Calculated properties

Rh(acac)3 on the H-covered Rh(111) surface (H coverage 7.6 nm⁻²) (1.57 nm² cell, acac: acetylacetonate) was studied in rev-vdW-DF2, where its shortest adsorbate-to-substrate C–Rh bond distance equals 2.16 Å, its shortest adsorbate-to-substrate O–Rh bond distance equals 2.03 Å, its length of the longest C-C bond within the adsorbed species equals 1.52 Å, its longest Rh-O bond length in the adsorbate equals 2.07 Å and its longest C-O bond length in the adsorbate equals 1.41 Å.